Relaxed structures from a DFT study of Cu on Zn's site at the threading screw (c-type) dislocation in ZnO (P63mc)

They can include metastable forms and reference structures, such as a clean host or a free molecule. Learned potentials proposed many of the starting structures, and made any amorphous part.

The defect in the dipole's cell (CuO336Zn335, net moment 1 μB), relaxed in r2SCAN:
672
Lattice="17.7143 -19.567 2.6031 20.9673 19.567 -2.603 0 0 10.4225" pbc="T T T"
O 27.646 12.124 -1.483
O 18.042 12.109 -1.393
O 16.446 14.878 -1.38
O 21.228 12.13 -1.259
O 24.441 12.131 -1.29
O 19.608 14.964 -1.151
Zn 14.753 10.241 -1.065
O 22.83 14.953 -1.094
Zn 16.395 7.48 -0.855
Zn 27.697 10.242 -0.907
Zn 16.372 12.991 -0.852
Zn 26.089 7.435 -0.773
Zn 18.001 10.24 -0.789
O 21.206 17.765 -0.824
Zn 19.612 7.439 -0.667
Zn 21.226 10.248 -0.672
Zn 24.463 10.246 -0.711
Zn 26.085 13.043 -0.698
Zn 17.994 4.652 -0.579
Zn 22.854 7.444 -0.639
Zn 22.84 13.046 -0.589
Zn 19.6 13.058 -0.641
Zn 24.494 4.639 -0.535
Zn 21.238 4.653 -0.479
Zn 17.955 15.849 -0.536
Zn 21.21 15.839 -0.394
Zn 19.632 1.878 -0.236
Zn 22.878 1.871 -0.228
O 35.622 1.87 -0.243
O 5.12 4.65 -0.106
O 32.31 1.88 0.046
Zn 1.862 0.9 0.104
Zn 5.105 0.891 0.102
O 8.299 4.771 0.089
Zn 14.602 -0.888 0.187
Zn 27.667 -0.861 0.217
Zn 8.306 0.846 0.196
Zn 37.29 0.894 0.152
O 9.765 2.123 0.178
O 34.027 4.657 0.239
Zn 33.961 0.886 0.277
O 9.99 7.455 0.419
Zn 16.349 -3.662 0.521
Zn 26.058 -3.667 0.542
Zn 6.721 3.664 0.505
O 11.453 -4.641 0.623
O 11.646 4.642 0.606
O 11.596 10.256 0.564
O 30.984 -4.648 0.681
O 30.808 4.646 0.718
Zn 30.895 -1.508 0.801
Zn 11.537 1.541 0.758
O 13.214 7.463 0.787
Zn 27.612 -6.561 0.936
Zn 13.131 -3.586 0.862
Zn 9.825 3.92 0.929
Zn 8.278 6.577 0.858
O 29.24 7.448 0.924
O 14.81 10.274 0.916
Zn 29.173 -3.897 0.969
Zn 32.485 3.585 0.957
O 8.275 -4.612 1.096
O 32.772 -1.987 1.135
O 13.445 1.992 1.085
O 14.835 4.694 1.139
O 16.427 7.469 1.124
O 27.629 10.245 1.072
O 16.394 13.116 1.123
Zn 11.564 -6.495 1.248
O 9.953 -1.713 1.206
O 27.623 4.619 1.171
Zn 11.538 6.523 1.219
O 26.028 7.44 1.204
O 18.018 10.286 1.188
Zn 30.866 -6.518 1.321
O 29.288 1.724 1.269
O 19.613 7.44 1.312
O 22.826 7.444 1.341
O 21.218 10.272 1.307
O 24.426 10.273 1.268
O 19.608 13.109 1.338
O 26.032 13.091 1.283
Zn 9.949 -9.321 1.389
O 5.092 -4.615 1.411
O 17.997 4.609 1.401
O 24.441 4.616 1.449
Zn 30.919 6.495 1.36
Zn 13.138 9.336 1.384
O 22.818 13.09 1.389
O 17.976 15.929 1.441
Zn 9.97 -3.69 1.514
O 21.217 4.618 1.502
Zn 29.301 9.313 1.545
Zn 14.733 12.138 1.549
Zn 8.346 -6.511 1.62
O 6.703 -1.811 1.586
O 26.051 1.811 1.628
Zn 29.317 3.701 1.591
O 21.2 15.897 1.584
Zn 32.474 -3.814 1.733
O 3.484 -1.809 1.748
O 35.673 -1.764 1.738
O 16.358 1.768 1.664
O 19.596 1.804 1.746
Zn 13.148 3.825 1.657
Zn 27.693 6.511 1.715
Zn 14.755 6.585 1.655
Zn 16.366 9.349 1.705
O 22.836 1.808 1.755
Zn 26.06 9.31 1.808
Zn 17.964 12.148 1.837
Zn 27.66 12.083 1.756
Zn 16.292 14.972 1.81
Zn 17.974 6.518 1.904
Zn 19.592 9.325 1.893
Zn 22.83 9.325 1.932
Zn 24.444 12.124 1.94
Zn 6.751 -3.742 2.01
Zn 16.338 3.721 1.996
Zn 21.215 6.524 2.011
Zn 24.455 6.521 1.957
Zn 21.199 12.129 1.97
O 17.932 -0.995 2.084
O 21.209 -0.982 2.073
O 24.473 -0.987 2.105
O 1.86 0.981 2.088
O 5.126 0.983 2.091
O 37.27 0.994 2.136
Zn 26.095 3.741 2.063
Zn 19.552 14.937 2.084
Zn 22.814 14.915 2.135
Zn 3.495 -3.735 2.179
O 14.567 -1.05 2.222
O 27.695 -1.019 2.215
O 8.351 1.012 2.197
Zn 19.588 3.732 2.178
Zn 22.839 3.733 2.193
Zn 8.255 -0.925 2.282
Zn 11.056 -0.642 2.265
Zn 30.409 0.667 2.323
Zn 27.604 0.922 2.323
Zn 14.637 0.956 2.287
O 33.91 1.041 2.314
O 19.579 -14.916 2.444
O 19.581 -3.754 2.364
O 22.836 -3.753 2.382
Zn 5.112 -0.958 2.447
Zn 33.947 -0.965 2.38
Zn 21.167 17.698 2.395
O 16.313 -14.916 2.54
O 16.326 -3.755 2.5
O 26.087 -3.756 2.532
Zn 1.868 -0.95 2.498
Zn 37.294 -0.946 2.506
Zn 17.966 0.945 2.454
Zn 21.215 0.948 2.485
Zn 24.457 0.954 2.467
O 6.747 3.755 2.496
O 17.958 -12.133 2.635
O 21.205 -12.122 2.603
O 19.585 -9.327 2.639
O 17.966 -6.53 2.609
O 21.206 -6.529 2.553
O 24.422 -12.082 2.722
O 22.818 -9.309 2.671
O 24.456 -6.535 2.651
O 30.873 -1.105 2.738
O 11.544 1.12 2.702
O 14.715 -12.115 2.825
O 16.35 -9.339 2.758
O 14.725 -6.571 2.818
Zn 19.575 -1.83 2.796
Zn 22.832 -1.828 2.814
Zn 3.49 1.826 2.811
O 8.347 6.565 2.835
O 26.071 -9.336 2.859
O 27.678 -6.561 2.913
O 29.283 -3.85 2.922
O 13.079 -3.797 2.851
Zn 16.298 -1.808 2.852
Zn 26.055 -1.824 2.945
Zn 6.713 1.824 2.918
Zn 35.643 1.805 2.92
O 9.949 3.848 2.881
O 32.429 3.788 2.947
Zn 17.962 -15.884 3.02
Zn 21.199 -15.889 2.998
O 13.1 -9.318 3.023
O 9.989 9.315 3.017
O 11.469 -12.113 3.136
Zn 17.978 -4.623 3.119
Zn 21.203 -4.624 3.059
Zn 24.43 -4.628 3.143
Zn 5.096 4.631 3.115
Zn 14.73 -15.9 3.194
Zn 19.59 -13.086 3.186
Zn 22.807 -13.085 3.233
Zn 19.596 -7.445 3.227
O 11.489 -6.506 3.229
Zn 29.153 -1.919 3.244
Zn 9.816 1.918 3.224
O 11.601 6.493 3.202
Zn 16.363 -13.089 3.294
Zn 17.991 -10.277 3.303
Zn 21.201 -10.264 3.265
Zn 22.808 -7.429 3.254
O 30.925 -6.495 3.303
Zn 14.777 -4.673 3.319
O 30.847 6.509 3.341
Zn 24.399 -10.234 3.386
O 9.881 -9.31 3.367
Zn 16.393 -7.461 3.351
Zn 26.011 -7.458 3.44
Zn 27.587 -4.671 3.449
Zn 13.195 -1.934 3.411
Zn 8.251 4.68 3.395
Zn 34.128 4.665 3.409
O 13.206 9.289 3.364
Zn 13.143 -13.074 3.545
Zn 14.768 -10.26 3.491
O 9.763 -3.836 3.484
Zn 32.541 1.925 3.506
O 29.244 9.315 3.526
O 14.818 12.105 3.525
Zn 27.641 -10.242 3.641
Zn 13.166 -7.45 3.65
O 8.246 -6.547 3.6
O 13.144 3.584 3.626
O 29.124 3.838 3.562
O 14.79 6.457 3.63
Zn 9.924 7.446 3.637
Zn 29.245 -7.433 3.748
O 32.459 -3.568 3.701
O 27.607 6.551 3.696
O 16.411 9.284 3.682
O 27.627 12.11 3.735
Zn 11.552 -10.263 3.802
Zn 11.543 -4.62 3.82
O 26.019 9.325 3.787
Zn 11.539 10.256 3.798
O 18.02 12.116 3.813
O 16.427 14.944 3.783
Zn 30.8 -4.633 3.93
Zn 11.476 4.638 3.86
Zn 30.901 4.62 3.918
O 18.004 6.463 3.883
O 24.424 6.478 3.938
O 19.619 9.292 3.871
O 22.825 9.305 3.912
O 24.433 12.145 3.919
Zn 9.948 -7.454 4.017
O 6.671 -3.649 4
O 11.345 -1.381 3.974
O 16.376 3.644 3.974
O 21.218 6.48 3.989
Zn 13.123 7.438 4.034
O 21.221 12.128 3.951
O 30.695 1.353 4.055
O 26.031 3.647 4.052
Zn 29.306 7.447 4.14
Zn 14.75 10.241 4.148
O 19.604 14.953 4.067
O 22.832 14.957 4.116
O 3.454 -3.674 4.159
O 19.597 3.674 4.156
O 22.816 3.672 4.172
O 8.172 -0.795 4.262
O 14.621 0.838 4.287
O 27.541 0.79 4.304
Zn 12.783 1.725 4.343
Zn 14.692 4.609 4.331
Zn 27.684 10.231 4.313
Zn 16.359 13.052 4.322
Zn 8.268 -4.762 4.377
Zn 9.553 -2.142 4.355
O 5.047 -0.879 4.427
O 33.902 -0.847 4.383
O 17.944 0.888 4.431
O 24.409 0.873 4.447
Zn 28.917 2.141 4.424
Zn 16.351 7.431 4.352
Zn 26.043 7.478 4.445
Zn 17.977 10.24 4.411
O 21.212 17.761 4.378
Zn 32.042 -1.725 4.459
O 1.83 -0.892 4.478
O 37.253 -0.886 4.483
O 21.194 0.89 4.464
Zn 27.623 4.757 4.452
Zn 19.586 7.439 4.539
Zn 21.21 10.247 4.538
Zn 24.443 10.265 4.502
Zn 26.078 13.055 4.514
Zn 5.092 -4.653 4.636
Zn 17.944 4.637 4.634
Zn 22.829 7.45 4.573
Zn 19.588 13.046 4.568
Zn 22.829 13.051 4.622
Zn 21.203 4.654 4.731
Zn 24.445 4.65 4.675
Zn 17.951 15.831 4.681
O 16.357 -1.875 4.84
O 19.607 -1.875 4.778
O 22.873 -1.877 4.796
O 3.514 1.873 4.793
Zn 16.25 1.854 4.795
Zn 21.208 15.836 4.81
Zn 6.666 -1.872 4.907
O 26.176 -1.866 4.928
Zn 35.557 -1.846 4.863
O 6.811 1.861 4.903
Zn 26.024 1.863 4.942
O 35.679 1.877 4.91
O 17.955 -15.81 5.001
O 21.21 -15.817 4.979
O 21.23 -4.648 5.04
Zn 3.453 -1.879 4.984
Zn 19.562 1.873 4.967
Zn 22.811 1.875 4.991
O 17.972 -4.648 5.1
O 24.5 -4.646 5.127
O 5.149 4.642 5.098
O 14.702 -15.815 5.174
O 19.595 -13.037 5.165
O 22.834 -13.029 5.214
O 21.219 -10.236 5.245
O 19.601 -7.443 5.206
O 22.85 -7.43 5.234
O 29.517 -1.904 5.168
O 10.138 1.881 5.154
O 16.344 -13.037 5.274
O 17.985 -10.257 5.282
O 16.383 -7.483 5.329
O 14.792 -4.769 5.299
Zn 17.989 -0.891 5.305
Zn 21.235 -0.902 5.301
Zn 24.5 -0.9 5.336
Zn 1.882 0.9 5.315
Zn 5.143 0.892 5.318
Zn 17.95 -17.735 5.432
O 24.454 -10.223 5.363
O 26.094 -7.449 5.417
O 27.758 -4.655 5.42
O 13.326 -2.12 5.387
Zn 27.86 -0.895 5.43
Zn 14.786 -0.846 5.403
Zn 8.486 0.886 5.401
Zn 37.319 0.893 5.356
O 8.406 4.65 5.365
O 34.124 4.769 5.39
O 13.108 -13 5.521
O 14.731 -10.23 5.47
Zn 34.116 0.846 5.487
O 32.644 2.113 5.488
O 13.1 -7.452 5.634
Zn 19.608 -3.677 5.597
Zn 22.848 -3.682 5.611
O 10.004 7.444 5.617
Zn 19.588 -14.941 5.675
O 29.337 -7.462 5.728
Zn 16.371 -3.663 5.712
Zn 6.74 3.662 5.736
Zn 16.358 -14.946 5.777
Zn 21.203 -12.117 5.835
O 11.493 -10.252 5.783
Zn 17.998 -6.48 5.835
Zn 21.215 -6.478 5.787
O 11.445 -4.638 5.818
Zn 26.087 -3.663 5.77
O 11.634 4.64 5.833
O 11.598 10.247 5.778
Zn 17.991 -12.138 5.868
Zn 19.602 -9.3 5.871
Zn 22.812 -9.284 5.909
Zn 24.446 -6.473 5.887
O 30.975 -4.662 5.905
O 30.792 4.656 5.915
Zn 14.78 -12.114 6.045
Zn 24.398 -12.095 5.969
Zn 16.402 -9.333 5.992
O 9.876 -7.455 6
Zn 11.552 -1.539 5.968
O 13.202 7.439 6.011
Zn 26.039 -9.303 6.092
Zn 14.814 -6.575 6.069
Zn 27.667 -6.489 6.135
Zn 13.266 -3.918 6.138
Zn 29.308 -3.588 6.127
Zn 30.89 1.483 6.065
Zn 9.957 3.585 6.074
Zn 8.331 6.493 6.053
O 29.231 7.478 6.123
O 14.809 10.248 6.126
Zn 32.603 3.909 6.235
Zn 13.164 -9.323 6.252
O 9.645 -1.988 6.298
O 14.813 4.61 6.304
O 16.411 7.435 6.329
O 27.643 10.289 6.292
O 16.447 13.019 6.302
Zn 11.559 -12.128 6.377
Zn 11.553 -6.518 6.431
O 8.253 -4.689 6.353
O 13.136 1.713 6.414
O 29.008 1.991 6.37
O 27.608 4.697 6.427
O 26.018 7.476 6.424
O 18.028 10.237 6.389
O 32.463 -1.746 6.534
Zn 11.523 6.494 6.456
Zn 30.904 6.527 6.548
O 19.619 7.427 6.52
O 21.227 10.265 6.518
O 24.43 10.286 6.48
O 19.627 13.088 6.549
O 26.051 13.108 6.494
Zn 9.952 -9.328 6.597
Zn 30.854 -6.505 6.556
O 5.089 -4.602 6.617
O 17.997 4.612 6.617
O 22.83 7.442 6.553
Zn 13.138 9.315 6.593
O 22.834 13.091 6.601
Zn 13.118 3.69 6.722
O 21.226 4.613 6.713
O 24.445 4.613 6.655
Zn 14.751 12.115 6.74
O 18.023 15.92 6.671
Zn 32.446 -3.71 6.81
O 16.386 1.81 6.793
Zn 14.742 6.508 6.828
Zn 29.309 9.339 6.758
O 21.238 15.894 6.79
Zn 8.335 -6.58 6.869
Zn 9.942 -3.822 6.87
O 6.73 -1.765 6.88
O 35.706 -1.805 6.86
O 26.083 1.771 6.915
Zn 16.364 9.316 6.906
O 3.489 -1.802 6.966
O 19.605 1.808 6.95
O 22.847 1.803 6.973
Zn 29.295 3.826 6.951
Zn 27.684 6.585 6.962
Zn 26.072 9.349 7.027
Zn 17.974 6.52 7.113
Zn 19.609 9.306 7.105
Zn 22.842 9.323 7.144
Zn 18.007 12.084 7.051
Zn 16.432 14.809 7.068
Zn 6.75 -3.719 7.21
Zn 16.337 3.741 7.217
Zn 21.222 6.518 7.222
Zn 24.46 6.519 7.169
Zn 21.224 12.12 7.183
Zn 24.467 12.138 7.152
O 17.969 -0.984 7.294
O 21.236 -0.982 7.284
O 24.512 -0.997 7.319
O 1.882 0.982 7.298
O 5.157 0.996 7.302
O 37.302 0.987 7.344
Zn 26.098 3.722 7.262
Zn 19.608 14.915 7.291
Zn 22.851 14.915 7.347
O 17.963 -17.689 7.415
Zn 3.496 -3.729 7.395
O 14.742 -1.012 7.405
O 8.522 1.051 7.436
Zn 19.594 3.733 7.383
Zn 22.847 3.729 7.409
Zn 8.451 -0.956 7.502
O 27.869 -1.045 7.454
Cu 31.484 -0.557 7.541
Zn 12.031 0.644 7.474
Zn 14.833 0.925 7.489
Zn 27.796 0.956 7.549
O 34.086 1.027 7.488
O 19.602 -3.75 7.578
O 22.856 -3.759 7.591
Zn 34.157 -0.914 7.568
Zn 21.251 17.689 7.616
O 19.597 -14.918 7.655
O 16.346 -3.753 7.703
O 26.11 -3.755 7.749
Zn 37.304 -0.955 7.702
Zn 1.869 -0.949 7.708
Zn 5.12 -0.944 7.672
Zn 21.221 0.948 7.696
Zn 24.471 0.942 7.693
Zn 17.977 0.957 7.651
O 6.763 3.754 7.715
O 16.336 -14.914 7.758
O 17.975 -12.13 7.847
O 21.224 -12.128 7.815
O 17.979 -6.531 7.817
O 21.219 -6.534 7.765
O 24.464 -12.125 7.945
O 19.598 -9.33 7.851
O 22.837 -9.324 7.886
O 24.466 -6.533 7.865
O 11.549 -1.119 7.912
O 14.752 -12.074 8.024
O 16.368 -9.326 7.97
O 14.747 -6.561 8.046
Zn 19.606 -1.826 8.012
Zn 22.863 -1.833 8.02
Zn 3.515 1.832 8.018
O 8.361 6.57 8.029
O 26.081 -9.339 8.068
O 27.702 -6.561 8.11
O 13.143 -3.846 8.091
O 29.359 -3.776 8.117
Zn 16.381 -1.823 8.125
Zn 26.144 -1.809 8.093
O 30.863 1.107 8.052
Zn 6.791 1.808 8.068
O 10.009 3.796 8.062
Zn 17.98 -15.886 8.233
Zn 21.219 -15.889 8.208
O 13.107 -9.306 8.233
Zn 35.727 1.83 8.195
O 32.484 3.837 8.187
O 9.984 9.313 8.229
Zn 18 -4.626 8.32
Zn 21.224 -4.628 8.27
Zn 5.111 4.622 8.336
Zn 14.743 -15.903 8.388
Zn 19.604 -13.088 8.399
Zn 22.824 -13.094 8.448
O 11.482 -12.097 8.361
Zn 19.608 -7.447 8.438
O 11.49 -6.488 8.415
Zn 24.455 -4.622 8.362
Zn 13.276 -1.916 8.432
O 11.598 6.504 8.437
Zn 16.375 -13.084 8.5
Zn 18.002 -10.277 8.518
Zn 21.213 -10.269 8.477
Zn 22.824 -7.439 8.464
O 30.927 -6.51 8.537
Zn 32.612 1.905 8.534
Zn 8.311 4.671 8.532
O 30.844 6.496 8.53
Zn 24.422 -10.263 8.59
O 9.885 -9.282 8.578
Zn 16.415 -7.458 8.578
Zn 26.033 -7.454 8.637
Zn 14.841 -4.676 8.604
Zn 27.661 -4.653 8.585
Zn 29.291 -1.883 8.6
Zn 9.892 1.934 8.625
O 13.206 9.304 8.574
Zn 14.783 -10.23 8.708
O 13.324 3.835 8.692
Zn 34.184 4.672 8.691
O 29.249 9.301 8.737
O 14.828 12.102 8.723
Zn 13.193 -12.996 8.774
Zn 27.643 -10.259 8.85
O 8.3 -6.453 8.844
O 32.647 -3.831 8.781
O 9.947 -3.581 8.839
O 14.841 6.545 8.809
Zn 13.168 -7.436 8.851
O 29.293 3.59 8.92
O 27.657 6.465 8.936
Zn 9.921 7.445 8.859
O 16.43 9.318 8.886
Zn 11.554 -10.24 9.016
Zn 29.247 -7.443 8.968
Zn 11.544 4.619 9.031
O 26.042 9.297 9.004
Zn 11.535 10.251 9.006
Zn 11.616 -4.633 9.072
Zn 30.871 -4.623 9.108
O 18.024 6.475 9.095
O 24.445 6.469 9.148
O 19.635 9.29 9.085
O 22.837 9.301 9.123
Zn 9.968 -7.431 9.25
O 6.713 -3.642 9.189
O 31.104 -1.297 9.202
O 11.742 1.379 9.186
O 16.416 3.648 9.207
O 26.066 3.645 9.24
Zn 30.963 4.634 9.168
O 21.237 6.478 9.201
Zn 13.139 7.449 9.226
O 3.491 -3.673 9.374
O 19.632 3.673 9.363
O 22.851 3.672 9.387
Zn 29.322 7.436 9.37
Zn 8.399 -4.605 9.546
O 8.471 -0.837 9.502
O 34.262 -0.784 9.55
O 14.914 0.793 9.47
O 27.806 0.83 9.548
Zn 6.738 -7.424 9.565
Zn 32.879 -2.125 9.611
Zn 10.311 -1.723 9.557
O 5.147 -0.888 9.649
O 18.038 0.878 9.631
Zn 29.636 1.72 9.63
Zn 13.534 2.141 9.564
Zn 27.744 4.611 9.62
Zn 14.819 4.76 9.586
O 1.897 -0.891 9.688
O 37.367 -0.877 9.682
O 21.251 0.89 9.675
O 24.497 0.882 9.67
Zn 5.146 -4.634 9.849
Zn 6.841 -1.852 10.01
O 19.575 -1.873 9.994
O 22.841 -1.879 10.002
O 3.488 1.876 10
O 16.277 -1.862 10.11
O 26.093 -1.885 10.083
O 6.735 1.877 10.057
Zn 16.42 1.871 10.113
Zn 26.183 1.852 10.054
O 17.968 -15.812 10.214
O 21.22 -15.812 10.187
Zn 3.53 -1.873 10.187
Zn 35.758 -1.872 10.187
O 24.466 -4.654 10.343
O 17.94 -4.642 10.304
O 21.207 -4.649 10.251
O 14.719 -15.807 10.377
O 19.592 -13.031 10.378
O 22.831 -13.039 10.426
O 19.581 -7.437 10.418
O 22.83 -7.436 10.443
O 12.949 -1.883 10.363
O 16.346 -13.025 10.481
O 17.968 -10.239 10.496
O 21.208 -10.237 10.455
Zn 17.947 -0.893 10.522
Zn 21.21 -0.902 10.512
Zn 24.457 -0.898 10.539
Zn 17.976 -17.737 10.647
O 24.439 -10.239 10.566
O 26.054 -7.487 10.616
O 16.34 -7.439 10.554
O 27.65 -4.761 10.567
O 14.682 -4.65 10.575
O 29.164 -2.105 10.604
O 14.726 -10.222 10.686
O 13.123 -13.005 10.75
O 13.083 -7.444 10.831
Zn 19.585 -3.678 10.806
Zn 22.824 -3.681 10.823
Zn 19.599 -14.937 10.886
Zn 16.376 -14.933 10.979
Zn 21.205 -12.119 11.046
O 11.491 -10.249 10.994
O 29.322 -7.459 10.951
Zn 21.202 -6.479 10.996
Zn 17.99 -12.123 11.078
Zn 19.595 -9.296 11.083
Zn 22.806 -9.29 11.115
Zn 17.982 -6.472 11.054
Zn 24.428 -6.483 11.091
Zn 24.405 -12.113 11.167
Zn 16.386 -9.299 11.205
O 9.885 -7.445 11.226
Zn 14.79 -12.1 11.27
Zn 26.02 -9.331 11.302
Zn 14.757 -6.493 11.265
Zn 13.159 -9.307 11.465
Zn 11.555 -12.128 11.578
O 17.941 -17.689 12.63
